DFT results

beta-gallium oxide, beryllium–zirconium defect pair (Be_Ga–Zr_Ga), charge +1, spin 1/2, on the Ga site with 4 O at a mean 1.84 Å and the Ga site with 6 O at a mean 2.00 Å, about C1 symmetry, nucleus: Ga with 6 O at 1.92 to 2.11 Å, 2.11 Å from the atom with the most spin / DD-PBE0 on HSE06 geometries (remark: the isotropic part lacks core polarization) / ⁶⁹Ga isotropic hyperfine coupling: -45.4 MHz / ⁶⁹Ga anisotropic hyperfine parameter b (A∥ = a + 2b): -0.81 MHz
fourth intermediate in the aqueous cleavage of the Si-N bond of Si(NHSiH3)(NH2)2-NH2 (a cluster model of silicon nitride) by HF with HCl, 3 further explicit waters, etchant at 1 mol/L, its parts already together, associative path; at this point: adduct / ωB97M-V/SMD//B3LYP-D4 / WBI of the Si–N bond to the leaving group: 0.44 / IAO-derived charge of the silicon center: 1.74 e / leaving-nitrogen IAO charge: -0.76 e / Wiberg bond order (WBO) of the new silicon–oxygen bond: 0.72
amorphous In-Ga-Zn-O (In:Ga:Zn = 1:2:1), O atom (bonded to 1 In, 1 Ga and 2 Zn; 3.15 Å from the defect) at an O vacancy (charge 0; the missing O was bonded to 1 In and 2 Ga; nearest metals Ga at 1.5 Å, Ga at 1.8 Å, In at 2.9 Å, In at 2.9 Å and Zn at 3.2 Å) / HSE06 on r²SCAN geometries (remark: such values missed their lab check; a learned potential made the glass) / C_Q(¹⁷O): -2.24 MHz
reaction Ir(MeCp)(cod)(g) + 9/2 CH3OH(g) → Ir(s) + 7 C2H4(g) + 9/2 HCHO(g), cod: 1,5-cyclooctadiene / RPBE//rev-vdW-DF2 (remark: this method missed its lab check, putting depositions too far uphill) / electronic contribution to the reaction energy: 4.99 eV / ΔrG at 200 °C, pi = 1 bar for every gas: -0.75 eV / ΔrG at 300 °C, pi = 1 bar for every gas: -1.77 eV / ΔrG at 400 °C, pi = 1 bar for every gas: -2.78 eV
ferroelectric orthorhombic hafnium oxide, indium dopant on a hafnium site, net spin 1 μB at charge 0 and 0 μB at charge -1 / r²SCAN (remark: the same atoms are lower as another defect; from an extrapolated curve; such barriers missed their lab check, and real ones can be far lower) / classical barrier to hole trapping by the defect in charge state -1, from configuration-coordinate curves: 0.17 eV / Eb (Marcus), hole capture, q = -1: 0.19 eV
a-SiO_x with x = 1.5 (simulation cell: Si44O66), reaction Si-O + HCl → Si-Cl + H-O of one molecule with one Si-O bond, at one 1.63 Å bond picked for a low product, with the attacked Si bonded to 4 O, and the leaving O to 2 Si at an angle of 153° to the bond / PBE0-D3(BJ) on r²SCAN+rVV10 geometries (remark: the glass is a bond-switching model) / calculated band gap at Γ of the host cell before the molecule is added: 4.65 eV / calculated Γ–Γ gap of the periodic cell at the reactant-complex geometry: 4.67 eV / calculated Eg(Γ) at the transition state: 4.86 eV / calculated HOMO–LUMO gap of the product cell at Γ: 4.63 eV
CH3CH2I* dissociation to CH2CH2I* + H* on I/Ru(0001) with 4.9 I atoms/nm², 1.02 nm² cell / r²SCAN+rVV10//rev-vdW-DF2 (remark: the same calculation in rev-vdW-DF2 missed its lab check on clean surfaces' barriers) / forward activation barrier from the adsorbed reactant: 1.08 eV / ETS − E(gas-phase reactant): 0.20 eV
monoclinic zirconia [P21/c], titanium–oxygen defect pair (Ti_Zr–O_i), charge +1, spin 1/2, about C1 symmetry, nucleus: O with 1 O at 1.35 Å and 3 Zr at 2.20 to 2.78 Å, part of the defect and with the most spin / PBEsol on HSE06 geometries / a_iso(¹⁷O): -21.3 MHz / A_dip(¹⁷O) (A∥ = A_iso + 2A_dip): -81.8 MHz / Voronoi spin population of the atom: 0.452 electrons
ferroelectric Pca21-phase HfO2 with uncompensated V_O (3.12% of O sites), (001) film at -2% biaxial strain, Hf32O62 cell, uniform polarization reversal with oxygen crossing the cation planes, through Pbcm / LDA (remark: not checked against measurements) / energy barrier to polarisation reversal, ΔEb: 129.1 meV per formula unit / energy difference between the reversed and initial states at fixed dopant positions: 0.0 meV per formula unit / Ps along c (ΔP/2): 66.2 μC cm⁻²
gas-phase conversion of SiCl(CH3)3 to SiBrCl(CH3)2 via protonolysis by HBr with release of CH4 / transition-state theory with Eckart tunneling on PW6B95-D3(BJ)//ωB97X-D3(BJ) (remark: the same calculation in ωB97M-V missed its lab check on rates) / log10 of the high-pressure-limit rate constant (cm³ molecule⁻¹ s⁻¹) at 100 °C: -33.0 / log10 of the high-pressure-limit rate constant (cm³ molecule⁻¹ s⁻¹) at 200 °C: -28.8 / log10 of the high-pressure-limit rate constant (cm³ molecule⁻¹ s⁻¹) at 300 °C: -26.1 / log10 of the high-pressure-limit rate constant (cm³ molecule⁻¹ s⁻¹) at 400 °C: -24.2
transfer of one oxygen atom from HCHO* to the surface, leaving CH2*, on Rh(111) initially covered with 1.9 Cp rings/nm², 1.57 nm² cell / harmonic transition-state theory on rev-vdW-DF2 (remark: this method missed its lab check on clean surfaces' barriers; any barrier to entering the layer is left out) / common logarithm of the reaction probability per surface collision from the gas phase at 300 °C, layer blocking not included: -3.8
the product complex of the gas-phase protolysis RuCl2(CO)3 + HI → RuClI(CO)3 + HCl, singlet / PBE0-D3(BJ)//ωB97X-D3(BJ) (remark: not checked against measurements) / H − H(separated reactants) at 298 K: -100.5 kJ mol⁻¹
GaAlAs2 (P-4m2) doped with cadmium to 3.4×10²⁰ cm⁻³ (3.12% of the gallium sites), ordered alloy, periodic array of neutral dopants, at the undoped r2SCAN lattice, no spin-orbit coupling / r²SCAN (remark: not checked against measurements) / doped-to-undoped band velocity ratio at the Fermi surface, corrected for supercell band folding: 0.91 / Fermi-surface spectral weight of the unfolded band: 80 % / relative Cd weight in the band's Fermi-surface states: 3.9 % / projection of the pristine host band onto the atom the dopant replaces, at the Fermi surface: 0.4 %
the gas-phase dissociation TeCl(OtBu) → Te(OtBu) + Cl / r²SCAN-D4//ωB97X-D3(BJ) (remark: not checked against measurements) / bond cleavage energy at 0 K: 2.76 eV
bare cubic TaN(100), distorted, reaction HfCl3* → HfCl2* + Cl* (further dissociation; following HfCl4 → HfCl3* + Cl*; the grafted Hf is bonded to one N of the surface), 1.54 nm² cell / rev-vdW-DF2//r²SCAN+rVV10 (remark: not checked against measurements; its electronic state is in doubt; the ideal slab's distortion is peculiar to this cell) / energy of reaction: 0.48 eV / best-site reaction energy to the product, among the sites sampled: 0.19 eV
amorphous In-Ga-Zn oxide (In:Ga:Zn = 1:1:4), Ga atom (bonded to 4 O; 3.97 Å from the defect) at interstitial H (charge -1; as H on metal; nearest metals Zn at 1.6 Å, Zn at 1.7 Å, In at 2.9 Å, In at 2.9 Å and Zn at 3.0 Å) / LAK on r²SCAN geometries (remark: such values missed their lab check; a learned potential made the glass; usually not the lowest form at this charge) / ⁷¹Ga quadrupolar coupling constant C_Q: 11.5 MHz